Computed values

Compound	Case	Functional	Remark	Change in the vacuum energy level from the adsorbate-free to the adsorbate-covered surface [eV]
α-cristobalite SiO2(101) with 4.9 single silanols per nm²	adsorbed product of the step O-H* + B(OEt)3 → O-B(OEt)2* + EtOH, coverage 0.61 per nm²	r2SCAN on r2SCAN+rVV10 geometries	the product may have lower forms	-0.28